Calculated properties

| formula | symmetry | case | functional | result |
|---|---|---|---|---|
| Mg₇In₆ intermetallic | R-3m | - | r2SCAN meta-GGA | L* value 95; a* coordinate in CIELAB color space 0.00; b* 0.00; CIE 1976 a,b chroma 0.00 |
| Sn₄Bi₂Sb (tin bismuth antimonide) | R-3m | - | r²SCAN+rVV10 | average Bader charge of Sn 0.23 e; average Bader charge of Bi -0.23 e; average Bader charge of Sb -0.45 e |
| KBeSnCl₅ (potassium beryllium tin chloride) | C2/c | 119Sn nuclear gamma resonance (NGR) spectrum | r²SCAN+rVV10 | δ_IS (Sn, rel. to CaSnO₃ or SnO₂) 4.38 mm/s; quadrupole splitting ΔE_Q of Sn 0.90 mm/s; EFG V_zz (Sn) -10.6 ×10²¹ V/m²; η_Q(Sn) 0.34 |
| Sr₂PuO₄ (strontium plutonium oxide) | Pbam | - | r²SCAN+U | largest on-site spin moment (sphere-integrated) 3.53 μ_B; energy change from the most favourable altermagnetic order to the most favourable competing order -4.7 meV per magnetic atom |
| ZrPd₁₂In₃ intermetallic | P4/mmm | - | r2SCAN meta-GGA | In 5p orbital occupancy per atom 1.9; occupied In 5p band centre relative to E_F -3.60 eV |
| La₂Ni₂SbP | P-6m2 | - | r2SCAN meta-GGA | Sb 5s orbital occupancy per atom 1.5; occupied Sb 5s band centre relative to E_F -9.87 eV; Sb 5p orbital occupancy per atom 3.7; occupied Sb 5p band centre relative to E_F -3.14 eV; P 3p orbital occupancy per atom 3.8; occupied P 3p band centre relative to E_F -3.50 eV |
| V2CrNi | P4/mmm | - | r2SCAN meta-GGA | V 3d PDOS at E_F (states/eV/V atom) 0.57; Cr 3d PDOS at E_F (states/eV/Cr atom) 0.32; Ni 3d PDOS at E_F (states/eV/Ni atom) 0.48 |
| Y6PdS4 | Cmcm | - | r2SCAN meta-GGA | Y 4d PDOS at E_F (states/eV/Y atom) 0.67; Pd 4d PDOS at E_F (states/eV/Pd atom) 0.14; S 3p PDOS at E_F (states/eV/S atom) 0.075 |
| Ca₂AgAl₆ intermetallic | C2/m | - | r2SCAN meta-GGA | L* value 85; a* coordinate in CIELAB color space 0.00; b* 0.00; CIE 1976 a,b chroma 0.00 |
| MnIn(BO3)2 | P-1 | - | r²SCAN+U shifted to the HSE06 gap | n(589 nm) at 60° from c 1.80; n(589 nm) at 33° from c 1.97; 589 nm refractive index along an indicatrix axis inclined at 22° to a 2.07 |
| K₃Pb₂PaO₆ (potassium lead protactinium oxide) | P-3m1 | - | r2SCAN meta-GGA | absolute value of the nuclear quadrupole coupling constant of oxygen 3.10 MHz; highest NQR transition frequency for O 0.924 MHz |
| Sr₇Os₄O₁₉ (strontium osmium oxide) | C2/m | - | r2SCAN meta-GGA | C11 183 GPa; C12 69.8 GPa; C13 71.5 GPa; C22 187 GPa; C23 84.8 GPa; C33 202 GPa |
| Au₂CuIn intermetallic | I-4m2 | - | r2SCAN meta-GGA | unscreened intraband plasma energy 7.84 eV; lowest bare plasma energy over all polarisations 7.23 eV; plasmonic FOM (−Re ε/Im ε) at 633 nm 1.1; absorptance averaged over the solar spectrum in the opaque limit 23 %; visible transmittance T_vis at a film thickness of 10 nm 29 %; spectral extent of optical hyperbolicity 0.00 eV |
| Sr₂Ca₃Ag₂ intermetallic | C2/m | - | r2SCAN meta-GGA | C11 29.0 GPa; C12 20.0 GPa; C13 16.7 GPa; C22 32.8 GPa; C23 19.5 GPa; C33 28.8 GPa |
| NiAlF₅ (nickel aluminum fluoride) | Immm | - | r²SCAN+U | T_ord (mean field) 14 K; T_CW -15 K; magnon bandwidth 3.8 meV; maximum spin wave speed c_max 2.0 km/s |
| Sr₂Pd₃CuZn₄ intermetallic | P-4m2 | - | r2SCAN meta-GGA | shortest Cu–Zn distance 2.51 Å; shortest Pd–Zn distance 2.51 Å; shortest Sr–Pd distance 3.32 Å |